{"formula": "Mg₃NiAl₃Si₂", "sg": "P6̄2m, #189", "xc": "r2SCAN", "incompressibility [GPa]": 88}
{"formula": "PtBi2", "sg": "Pbca", "xc": "r2SCAN+rVV10", "incompressibility [GPa]": 96}
{"formula": "Sr₄Se₃S", "sg": "P2/c, #13", "xc": "r2SCAN+rVV10", "incompressibility [GPa]": 48}
{"formula": "LaRhIn₂", "sg": "Cmcm, #63", "xc": "r2SCAN", "incompressibility [GPa]": 81}
{"formula": "Ca(HSeO₄)₂·H₂O", "sg": "P2₁/c, #14", "xc": "r2SCAN+rVV10", "incompressibility [GPa]": 38}
{"formula": "HfTi₂MnCo₈", "sg": "R3m, #160", "xc": "r2SCAN", "incompressibility [GPa]": 178}
{"formula": "BaAgZnIn₂", "sg": "Imm2, #44", "xc": "r2SCAN", "incompressibility [GPa]": 46}
{"formula": "Cr₂Pd₉In", "sg": "P4/mmm, #123", "xc": "r2SCAN", "incompressibility [GPa]": 166}